Simulation summary

According to RPBE//rev-vdW-DF2, the reaction Mo((CH3)3CN)2(N(CH3)2)(NH)* + H* → Mo((CH3)3CN)2(NH)* + HN(CH3)2* on Mo/N-terminated β-Mo2N(001) (remark: the program warned about an electronic state; the saddle is only one stage's, and another may be higher; DFT didn't follow the whole path) has a reaction barrier referenced to the separately adsorbed reactants of 1.59 eV.
At the RPBE//rev-vdW-DF2 level, the reaction Ni(CH2CHCH2)* + H* → Ni* + CH3CHCH2* on Ni-terminated δ-Ni2Si(100) (axes b < a < c) (remark: the saddle is only one stage's, and another may be higher; DFT didn't follow the whole path) shows a reaction barrier referenced to the separately adsorbed reactants of 0.47 eV.
At the RPBE//rev-vdW-DF2 level, the reaction NH* + O* → OH* + N* on Si-terminated MnP-type RhSi(011) (axes b < a < c) (remark: a lower minimum lies just before the saddle) shows a reaction barrier referenced to the separately adsorbed reactants of 0.00 eV.
According to rev-vdW-DF2, the Langmuir–Hinshelwood reaction between C6H6* and O* giving cyclo[CCHCHCHCHCH]* and OH* on Rh(211) (remark: this method missed its lab check) has a reaction barrier referenced to the separately adsorbed reactants of 1.32 eV.
At the optB88-vdW//rev-vdW-DF2 level, the bimolecular surface reaction of WCl5 and BH2 adsorbates to WCl4 and BH2Cl adsorbates on the (110) face of tungsten (remark: the same calculation in rev-vdW-DF2 missed its lab check; only an estimate, as no saddle converged) shows a reaction barrier referenced to the separately adsorbed reactants of 0.07 eV.
According to r2SCAN+rVV10//rev-vdW-DF2, the reaction Ir(EtCp)(chd)* + O* → Ir(chd)* + cyclo[C(CH2CH3)(O)CHCHCHCH]* on Ir(111) (chd: 1,3-cyclohexadiene) (remark: the same calculation in rev-vdW-DF2 missed its lab check; the path may rise further; only an estimate, as no saddle converged) has a reaction barrier referenced to the separately adsorbed reactants of 1.06 eV.
At the r2SCAN+rVV10//rev-vdW-DF2 level, the reaction AlH(CH3)2F* + IrF5* → Ir(CH3)F5* + AlH(CH3)F* on the Al/Ir-terminated IrAl(110) surface (remark: the same calculation in rev-vdW-DF2 missed its lab check; a bond is so stretched that an adsorbate may be little more than its pieces; the barrier may be far too high, as the path may not begin at the reactant's lowest pose; only an estimate, as no saddle converged) shows a reaction barrier referenced to the separately adsorbed reactants of 1.92 eV.
At the RPBE//rev-vdW-DF2 level, the reaction Ru(Me-amd)2(CO)2* + O* → Ru(CH3NC(CH3)NCH2)(Me-amd)(CO)2* + OH* on Ru(10-11) (Me-amd: N,N'-dimethylacetamidinate) (remark: a lower path, on which other bonds change too, may exist) shows a reaction barrier referenced to the separately adsorbed reactants of 1.48 eV.
At the rev-vdW-DF2 level, cyclo[CH2CHCHCH2CHCHCHCH]* + O* → cyclo[CH2CHCHCHCHCHCHCH]* + OH* on Cu(111) (remark: this method missed its lab check) shows a reaction barrier referenced to the separately adsorbed reactants of 0.33 eV.
According to rev-vdW-DF2, the reaction Mo(CH2CHCH2)Cp(CO)2* + O* → Mo(cyclo[CCHCHCHCH])(CH2CHCH2)(CO)2* + OH* on Mo(111) (remark: this method missed its lab check; a lower minimum lies just before the saddle) has a reaction barrier referenced to the separately adsorbed reactants of 0.38 eV.
According to optB88-vdW//rev-vdW-DF2, the TaCl5 + AlH2 → TaCl4 + AlH2Cl reaction with all species adsorbed on Al-terminated Al3Ta(110) (remark: the same calculation in rev-vdW-DF2 missed its lab check) has a reaction barrier referenced to the separately adsorbed reactants of 0.08 eV.
At the rev-vdW-DF2 level, Co(CH3)Cl* + H* → CoCl* + CH4* on CoAl(110) (Al/Co termination) (remark: this method missed its lab check; the saddle is only one stage's, and another may be higher; DFT didn't follow the whole path) shows a reaction barrier referenced to the separately adsorbed reactants of 0.62 eV.
At the rev-vdW-DF2 level, the surface reaction MoF5_ads + Si_ads → MoF4_ads + SiF_ads on Si-terminated Mo3Si(110) (remark: this method missed its lab check; the path may rise further; only an estimate, as no saddle converged) shows a reaction barrier referenced to the separately adsorbed reactants of 0.84 eV.
According to optB88-vdW//rev-vdW-DF2, the Langmuir–Hinshelwood step H* + Rh(CH3CH(CH2)CH3)(CO)2* → CH3CH(CH3)CH3* + Rh(CO)2* on RhAl(110) (Al/Rh-terminated) (remark: the same calculation in rev-vdW-DF2 missed its lab check) has a reaction barrier referenced to the separately adsorbed reactants of 0.64 eV.
According to rev-vdW-DF2, Al(C2H5)3* + TiCl4* -> Al(C2H5)3Cl* + TiCl3* on γ-TiAl(110) with Al termination (remark: this method missed its lab check) has a reaction barrier referenced to the separately adsorbed reactants of 1.08 eV.
At the r2SCAN+rVV10//rev-vdW-DF2 level, the reaction Ni(tmeda)Cl2* + SiI3* → Ni(tmeda)Cl* + SiClI3* on Ni/Si-terminated NiSi(111) (tmeda: tetramethylethylenediamine) (remark: the same calculation in rev-vdW-DF2 missed its lab check; the path may rise further; only an estimate, as no saddle converged) shows a reaction barrier referenced to the separately adsorbed reactants of 0.72 eV.
According to r2SCAN+rVV10//rev-vdW-DF2, the reaction of surface-bound TiBr2 with one hydrogen adatom to yield TiBr and HBr, both adsorbed, on the Si-terminated (210) face of TiSi (b axis shortest, a axis longest) (remark: the same calculation in rev-vdW-DF2 missed its lab check; the saddle is mainly another motion than the bond's breaking) has a reaction barrier referenced to the separately adsorbed reactants of 2.53 eV.
According to optB88-vdW//rev-vdW-DF2, *Ni(CH2CHCH2)2 + *O → *Ni(CH2CHCH2)(CH2CHCH) + *OH on Ni(111) (remark: the same calculation in rev-vdW-DF2 missed its lab check) has a reaction barrier referenced to the separately adsorbed reactants of 1.09 eV.
According to r2SCAN+rVV10//rev-vdW-DF2, the reaction MoBr4* + SiI3* → MoBr3* + SiBrI3* on the Si-terminated tetragonal MoSi2(112) surface (remark: the same calculation in rev-vdW-DF2 missed its lab check; close to its periodic image, so may depend on the cell's size; the path may rise further; only an estimate, as no saddle converged) has a reaction barrier referenced to the separately adsorbed reactants of 1.77 eV.
According to rev-vdW-DF2, the reaction W(OH)F4* + H* → WF4* + H2O* on Si-terminated tetragonal WSi2(112) (remark: this method missed its lab check; only an estimate, as no saddle converged) has a reaction barrier referenced to the separately adsorbed reactants of 2.35 eV.
At the rev-vdW-DF2 level, the reaction Ni(tmeda)Cl* + AlH(CH3)2Cl* → Ni(tmeda)(CH3)Cl* + AlH(CH3)Cl* on Al/Ni-terminated NiAl(110) (tmeda: tetramethylethylenediamine) (remark: this method missed its lab check; only an estimate, as no saddle converged; further bonds break past the saddle) shows a reaction barrier referenced to the separately adsorbed reactants of 1.32 eV.
At the optB88-vdW//rev-vdW-DF2 level, the reaction TiBr4* + AlH3* → AlH3Br* + TiBr3* on Al-terminated Al3Ti(110) (remark: the same calculation in rev-vdW-DF2 missed its lab check; the program warned about an electronic state) shows a reaction barrier referenced to the separately adsorbed reactants of 0.53 eV.